Simulation summary

According to HSE06, cubic K2Cd2(SO4)3 has a formation energy of -1.64 eV per atom.
According to HSE06, K2CdSnTeSeS2 [Cm] has a formation energy of -0.88 eV per atom.
According to HSE06, 2H-LiTaSe2 [P6_3/mmc] has a formation energy of -1.17 eV per atom.
According to HSE06+D3, BiInTeSe [R3m] has a formation energy of -0.33 eV per atom.
At the r²SCAN level, Cs2Ga2O(AsO4)2 [P-1] shows a formation energy of -1.83 eV per atom.
At the LDA level, Ru2GaP [P21] shows a formation energy of -0.47 eV per atom.
At the HSE06 level, K7GeO4(PO4) [P2_1] shows a formation energy of -1.92 eV per atom.
According to r2SCAN+rVV10, RbRu(CN)3 [Fm-3m] has a formation energy of -0.20 eV per atom.
According to r²SCAN, Na3Zr4Se7 [C2/m] has a formation energy of -1.47 eV per atom.
According to r²SCAN, RbSiAsTe [P6_3mc] has a formation energy of -0.59 eV per atom.
At the r2SCAN+rVV10 level, K2HfTe2Br [P-3m1] shows a formation energy of -1.34 eV per atom.
At the r²SCAN level, BaIr2 [Fd-3m] shows a formation energy of -0.12 eV per atom.
At the r2SCAN+rVV10 level, ordered HfTe0.5Se0.5 [P-6m2] shows a formation energy of -1.06 eV per atom.
At the r2SCAN+U level, CuBe4O4F [P3m1] shows a formation energy of -2.71 eV per atom.
At the r²SCAN level, ordered Nb3Sn0.25Ge0.75 [R-3c] shows a formation energy of -0.30 eV per atom.
At the r²SCAN level, RbNaMgBr2Cl2 [Pmc2_1] shows a formation energy of -1.99 eV per atom.
At the r²SCAN level, Ni4Pt [I4/m] shows a formation energy of -0.07 eV per atom.
At the r²SCAN level, L21 Ru2HfSn shows a formation energy of -0.69 eV per atom.
At the r²SCAN level, stillwellite-type LaGeBO5 [P3_1] shows a formation energy of -2.78 eV per atom.
According to r²SCAN, CoAl2 [Fm-3m] has a formation energy of -0.19 eV per atom.
At the r2SCAN+rVV10 level, NaSiB3 [R-3m] shows a formation energy of -0.15 eV per atom.
At the r²SCAN level, Sc3TiRh4AsTe3 [P-42m] shows a formation energy of -1.11 eV per atom.
At the r2SCAN+D4 level, LuSc2N2 [P-3m1] shows a formation energy of -1.75 eV per atom.
At the r2SCAN+rVV10 level, TmCuZnS3 [P-1] shows a formation energy of -1.29 eV per atom.
At the r2SCAN+rVV10 level, Ge2Te3 [P-31m] shows a formation energy of -0.04 eV per atom.
At the r²SCAN level, K3Sr5ThF17 [Pm] shows a formation energy of -3.96 eV per atom.
According to revTPSS, Sc2Fe3Al [R-3m] has a formation energy of -0.29 eV per atom.
According to r2SCAN+rVV10, CdP2 [P43212] has a formation energy of -0.07 eV per atom.
At the HSE06+D3 level, B4O5N3H7 [P2_1] shows a formation energy of -1.35 eV per atom.
Experimentally, CrN (Fm-3m) has a formation enthalpy of -123 kJ/mol, or -0.637 eV/atom (298 K). According to r²SCAN, CrN [P-6m2] (ISPIN = 1) has a formation energy of -0.49 eV per atom.
According to r²SCAN, Ti4NbN4 [Cm] has a formation energy of -1.68 eV per atom.
According to r2SCAN+D4, Bi4As4O11S [P-1] has a formation energy of -1.26 eV per atom.